Simulation summary

1. hafnium niobium tungsten carbide HfNbWC₃ (space group P3m1), (112̄0) facet, 9.5 Å film: PBEsol surface energy 3.19 J/m²
2. calcium nickel aluminum silicide Ca₃NiAl₃Si₂ (space group P6̄2m), (101̄0) facet, 17.7 Å film: r2SCAN+rVV10 surface energy 1.28 J/m²
3. BaIn (space group Cmcm), (001) surface, 8.2 Å film: r²SCAN surface energy 0.50 J/m²
4. intermetallic MgHfZrZn (space group P4mm), (110) facet, 4.4 Å film: PET-OMat-S (machine-learned potential) surface energy 1.21 J/m²